DFT results

InGaZnO4 with an amorphous structure, O atom (bonded to 3 Ga; 2.76 Å from the defect) at an O vacancy holding one H (charge -1; as H on metal; the missing O was bonded to 1 In and 2 Ga; nearest metals Ga at 1.5 Å, Zn at 1.6 Å, Zn at 2.3 Å, Ga at 2.5 Å and Ga at 3.0 Å) by r²SCAN (remark: not checked against measurements; a learned potential made the glass; metals trap two of the electrons, and in HSE06 such forms are almost never as stable as charge +1; without the cell's charged background, about 0.2 eV higher per unit of positive charge; with the core hole its sign may differ) => O 1s binding energy shift without final-state effects, relative to the O average in the defect-free film 0.25 eV, initial-state O 1s core-level shift (CLS) from the same atom's binding energy in the pristine structure 0.17 eV